First-principles data

gas-phase Si2H6 oxidative addition at (acac)Rh(COD) forming (acac)Rh(SiH3)2(COD), acac: acetylacetonate, cod: 1,5-cyclooctadiene by PBE0-D3(BJ)//ωB97X-D3(BJ) (remark: the same calculation in ωB97M-V missed its lab check on transition metals' reaction enthalpies) => ΔH_rxn at 298 K -26.8 kJ/mol
gas-phase reaction HfCp2Cl2 + HF → HfCp2FCl + HCl by r²SCAN-D4//PBE0-D3(BJ) => enthalpy of reaction at 298 K -18.9 kJ/mol
gas-phase reaction CuCl + N2H4 → Cu(NH2NH) + HCl by CCSD(T)//ωB97X-D3(BJ) (remark: the same calculation in ωB97M-V missed its lab check on transition metals' reaction enthalpies) => ΔH_rxn at 298 K 139.2 kJ/mol
the gas-phase silylation MoOCl4 + SiH2Cl2 → MoO(SiHCl2)Cl3 + HCl by CCSD(T)//ωB97X-D3(BJ) (remark: not checked against measurements) => ΔH_rxn at 298 K 22.5 kJ/mol
formation of MoI3 and HI from MoI4 and a free H atom via gas-phase abstraction by r²SCAN-D4//ωB97X-D3(BJ) (remark: the same calculation in ωB97M-V missed its lab check on transition metals' reaction enthalpies) => ΔH_rxn at 298 K -58.6 kJ/mol
addition RuOF4(g) + CH3OH(g) → Ru(CH3O)(OH)F4(g) by PW6B95-D3(BJ)//ωB97X-D3(BJ) (remark: not checked against measurements; spin-contaminated) => ΔH_rxn at 298 K -24.5 kJ/mol
gas-phase reaction MoO2Br2 + cyclo[CH2SiH2CH2SiH2] → MoO2(CH2SiH2CH2SiH2Br)Br, second reactant: a molecular model of a carbosilane ring of two Si; surface modeled: a low-k organosilicate by r²SCAN-D4//ωB97X-D3(BJ) (remark: not checked against measurements; the new group bends back onto the metal, which a surface may not allow) => ΔH_rxn at 298 K -61.6 kJ/mol
the gas-phase abstraction Ta(CH3)3Cl2 + H → Ta(CH3)3Cl + HCl by PBE0-D3(BJ)//ωB97X-D3(BJ) (remark: the same calculation in ωB97M-V missed its lab check on transition metals' reaction enthalpies; strong spin-orbit coupling is left out) => ΔH_rxn at 298 K -2.8 kJ/mol
gas-phase insertion reaction of SiH2 with Si(CH3)4 giving CH3SiH2Si(CH3)2CH3 by PW6B95-D3(BJ)//ωB97X-D3(BJ) => ΔH_rxn at 298 K -221.4 kJ/mol
gas-phase reaction Al(CH3)2Cl → Al(CH3)2 + Cl by optB88-vdW//PBE0-D3(BJ) (remark: not checked against measurements) => enthalpy of reaction at 298 K 493.0 kJ/mol
gas-phase reaction Al(CH3CH(CH3)O)(CH3)2 + Si(O)(OSiH3)3 → Al(CH3CH(CH3)O)(CH2)(CH3) + Si(OH)(OSiH3)3, second reactant: a molecular model of a non-bridging oxygen, which is an Si-O radical; surface modeled: silica by CCSD(T)//ωB97X-D3(BJ) (remark: not checked against measurements; the pair has a much lower bound form, so the molecule may stay on the site instead) => ΔH_rxn at 298 K -103.7 kJ/mol
the gas-phase reaction Al(C2H5)2(EtCp) → Al(cyclo[C(CH2)CHCHCHCH])(C2H5)2 + CH3 by RPBE//PBE0-D3(BJ) (remark: not checked against measurements) => enthalpy of reaction at 298 K 254.5 kJ/mol
gas-phase reaction CH2ICHO → CH2CO + HI by r²SCAN+rVV10//PBE0-D3(BJ) (remark: not checked against measurements) => enthalpy of reaction at 298 K 51.6 kJ/mol
gas-phase reaction CH3CH(CH3)NC(CH3)NC(CH3)CH3 → CH3CH(CH3)NCCH2 + CH3C(CH3)NH by ωB97M-V//PBE0-D3(BJ) (remark: not checked against measurements) => enthalpy of reaction at 298 K 127.0 kJ/mol
gas-phase reaction Pt(CH3)2(cod) → Pt(CH3)2 + cod, cod: 1,5-cyclooctadiene by rev-vdW-DF2//PBE0-D3(BJ) (remark: not checked against measurements) => enthalpy of reaction at 298 K 222.5 kJ/mol
gas-phase reaction GeH4 + HF → GeH3F + H2 by PBE0-D3(BJ) => enthalpy of reaction at 298 K -30.4 kJ/mol, entropy of reaction at 298 K and 1 bar -8 J/(mol K)
gas-phase reaction AlMe2(NEtMe) → AlHMe2 + MeN=CHMe by PBE0-D3(BJ) (remark: not checked against measurements) => enthalpy of reaction at 298 K 173.2 kJ/mol, entropy of reaction at 298 K and 1 bar 169 J/(mol K)
gas-phase ligand exchange Al(CH3CH(CH3)O)(CH3)2 + Si2H6 → AlH(CH3CH(CH3)O)(CH3) + CH3SiH2SiH3 by ωB97M-V//ωB97X-D3(BJ) (remark: not checked against measurements) => ΔH_rxn at 298 K 5.5 kJ/mol, Gibbs free energy of reaction at 100 °C and 1 bar 5.7 kJ/mol, Gibbs free energy of reaction at 200 °C and 1 bar 5.5 kJ/mol, Gibbs free energy of reaction at 300 °C and 1 bar 5.3 kJ/mol, Gibbs free energy of reaction at 400 °C and 1 bar 5.1 kJ/mol
Ir(CH2CHCH2)(CO)3 + SiH4 → Ir(SiH3)(CO)3 + CH3CHCH2 (silylation, gas phase) by PW6B95-D3(BJ)//ωB97X-D3(BJ) (remark: not checked against measurements) => ΔH_rxn at 298 K -33.0 kJ/mol
gas-phase insertion reaction of SiF2 with ScCl3 giving Sc(SiClF2)Cl2 by r²SCAN-D4//ωB97X-D3(BJ) (remark: the same calculation in ωB97M-V missed its lab check on transition metals' reaction enthalpies; the bond is only partly broken in the product) => ΔH_rxn at 298 K -89.3 kJ/mol
gas-phase reaction MoCl5 → MoCl4 + Cl by ωB97M-V//PBE0-D3(BJ) => enthalpy of reaction at 298 K 165.0 kJ/mol
gas-phase silylation Si(CH3)3(N(CH3)2) + SiH4 → CH3Si(CH3)2SiH3 + HN(CH3)2 by r²SCAN-D4//ωB97X-D3(BJ) (remark: not checked against measurements) => ΔH_rxn at 298 K 59.2 kJ/mol
gas-phase reaction Sn(OtBu)4 + H2S → Sn(OtBu)3(SH) + tBuOH by r²SCAN-D4//PBE0-D3(BJ) (remark: not checked against measurements) => enthalpy of reaction at 298 K -23.7 kJ/mol
the gas-phase reaction CH2CHOH → C2H2 + H2O by ωB97M-V//PBE0-D3(BJ) (remark: not checked against measurements) => enthalpy of reaction at 298 K 124.0 kJ/mol